r2SCAN meta-GGA predicts that Cr2Zn (I4/mmm, No. 139) has a volume of 13.7 Å³ per atom.
r2SCAN+U predicts that Cr3Mo2O12 (Cm, No. 8) has a volume of 10.9 Å³ per atom.